Computed values

B3LYP-D4/C-PCM predicts that the transition state in the aqueous cleavage of the Si-O bond of Si(CH3)3-OSi(OH)3 (a cluster model of a silylated oxide or low-k film) by two HF (3 further explicit waters, etchant at 1 mol/L, its parts already together, direct path with no adduct; at this point: Si-F forms, Si-O breaks and 5 H transfers) has a Si–O_LG distance (LG: leaving group) of 2.059 Å, an imaginary-mode frequency ν$_i$ (magnitude) of 155 1/cm, an internuclear distance of the nascent Si–F bond of 1.851 Å and an angle between the forming bond and the leaving-group bond of 177 degrees.
B3LYP-D4/C-PCM gives the first intermediate in the aqueous cleavage of the Si-O bond of Si(OH)3-OGe(OH)3 (a cluster model of SiGe's oxide) by acid hydrolysis with H3O⁺ (3 further explicit waters, etchant at 1 mol/L, associative path; at this point: adduct) a Si–O_LG distance (LG: leaving group) of 1.782 Å.
B3LYP-D4/C-PCM gives the first transition state in the aqueous cleavage of the Si-O bond of Si(CH3)(OH)2-OSiH3 (a cluster model of a low-k organosilicate) by H2SO4 (3 further explicit waters, etchant at 1 mol/L, its parts already together, associative path; at this point: Si-O forms and H transfer) a Si–O_LG distance (LG: leaving group) of 1.654 Å, an imaginary-mode frequency ν$_i$ (magnitude) of 79 1/cm, an internuclear distance of the nascent Si–O bond of 2.132 Å and an angle between the forming bond and the leaving-group bond of 86 degrees.
B3LYP-D4/C-PCM gives the first transition state for cleavage of the Si–O bond in the SiO$_2$ cluster model SiF$_3$-OSi(OH)$_3$ by H$_2$F$_3$⁻ in aqueous solution (3 further explicit waters, etchant at 1 mol/L, associative path; at this point: Si-F forms) a Si–O_LG distance (LG: leaving group) of 1.575 Å, an imaginary-mode frequency ν$_i$ (magnitude) of 102 1/cm, an internuclear distance of the nascent Si–F bond of 2.619 Å and an angle between the forming bond and the leaving-group bond of 80 degrees.